bare MgO (100) substrate, surface Mg atom (bonded to 5 O; 2.2 Å below the adsorbate-free surface's top heavy atom) beside intact adsorbed ZrCl4, areal coverage of 0.71 per square nanometer by r2SCAN ΔSCF on r2SCAN+rVV10 geometries (remark: its lab check passed, but had no case like this; its calibration, in a metal, may not carry over; a bond of the surface opens) -> Mg 2p3/2 core-electron binding energy (CEBE) from the adsorbate-free substrate's vacuum level on a scale anchored to one measured line 53.63 eV